DFT-PBEsol predicts that Sc4TeS (Imma) has a density of states within about 0.4 eV of the Fermi level of 0.901 states/eV per atom.

r2SCAN+D3(BJ) gives a sheet of Te2As2S (R-3m) (2 layers) a calculated smallest direct gap of 1.048 eV.

r2SCAN+rVV10 predicts that a (100) slab of tetragonal Ag2SrGeSi (I4mm, tetragonal) (8.7 Å thick) has a work function of 3.8 eV.

DFT-r2SCAN gives substitutional bromine on the sulfur site (Br_S) in vysotskite (palladium(II) sulfide) (P42/m, tetragonal) (1-in-16 replacement) a lattice constant a of 6.512 Å, a lattice constant c of 6.670 Å, a mean distance from the doped site to its 4 nearest neighbours of 2.504 Å and a change in volume per atom of 1.711 %.